DFT results

Compound & Symmetry & Case & Functional & Remark & Result \\
\hline
HfTaAlC & P$\bar{3}$m1 & ordered P$\bar{3}$m1 structure with 17% unlike-atom pairs & r²SCAN & - & volume 15.3 Å³ per atom \\
CdCrTe$_2$ & R3m & - & LDA & - & density of states within about 0.2 eV of the Fermi level 0.479 states/eV per atom; mean Fermi velocity 3.709 10⁵ m/s; spin polarisation near the Fermi level 100 %; largest spin moment on one atom 3.741 μB \\
LuYTa$_2$O$_8$ & P2 & - & PBE & - & density 8.367 g/cm³; mean distance to the nearest neighbour 1.986 Å; lattice constant a 5.100 Å; lattice constant b 5.579 Å; lattice constant c 5.283 Å; β of the conventional cell 95.66 ° \\
Ta$_3$Ag & P2/m & - & r²SCAN & - & mean distance from the Ta site to its first shell of neighbours 3.015 Å \\
MnPtNi2 & Pmmm & +1% uniaxial strain along [001] & PBE & - & magnetic moment 1.25 μB per atom \\
Na$_2$H$_2$OTe & Pm & -3% uniaxial deformation along [010], cell otherwise fixed & MACE-MPA-0 (machine-learned potential) & - & energy relative to the unstrained cell 2.402 meV/atom; uniaxial stress, positive in tension -1.417 GPa \\
Si$_3$GeSn$_2$ & Imm2 & - & PBEsol & doubtful: the gap is so narrow that the bands may be crossed or inverted & calculated band gap 0.11 eV \\
zirconium disulfide & - & free-standing 2D crystal, strained +0.75% along both in-plane axes & HSEsol & - & calculated smallest direct gap 2.575 eV \\
CuIn$_2$PS$_2$ & I$\bar{4}$m2 & - & PBE & - & volume 23.4 Å³ per atom \\
scandium dihydride & Fm$\bar{3}$m & in the unit cell of LuH$_2$ & PBEsol & without LO-TO splitting & highest zone-center phonon 1045 cm⁻¹ \\
RhCu & P$\bar{6}$m2 & - & r²SCAN & - & density of states within about 0.2 eV of the Fermi level 1.015 states/eV per atom; mean Fermi velocity 3.625 10⁵ m/s; spin polarisation near the Fermi level -40.39 %; largest spin moment on one atom 0.439 μB \\
PbZnSeTe & R3m & - & PBE & - & density 5.699 g/cm³; mean distance to the nearest neighbour 2.676 Å; lattice constant a 4.424 Å; lattice constant c 24.72 Å; mean distance from the Pb site to its 4 nearest neighbours 3.048 Å \\
PbSn$_4$S$_5$ & I4/mmm & +2% uniaxial deformation along [110], cell otherwise fixed & LDA & - & energy relative to the unstrained cell 4.760 meV/atom; uniaxial stress, positive in tension 3.042 GPa \\
Hf$_3$TiN$_4$ & Pm$\bar{3}$m & - & SevenNet-l3i5 (machine-learned potential) & - & longitudinal speed of sound in a polycrystal 6.099 km/s; transverse speed of sound in a polycrystal 3.255 km/s; elastic Debye temperature 483.2 K \\
SrAl4 & I4/mmm & - & LDA & - & volume 21.2 Å³ per atom \\
Li$_6$Hf$_2$O$_7$ & C2/c & [100] axis strained uniaxially by +2.4% & HSE06@PBE & - & calculated smallest direct gap 5.860 eV \\